DFT results

RPBE run on single Cu atom adsorbed on Fe(100) finished: adatom–Fe bond length (shortest) at the lowest-barrier diffusion transition state = 2.40 angstrom, zTS − z_top(clean) for the lowest-barrier hop = 1.98 angstrom, Bader charge at the transition state of the lowest-barrier hop = -0.22 e, magnitude of the adatom's Hirshfeld magnetic moment (spin only) at the easiest hop's transition state = 0.13 Bohr magnetons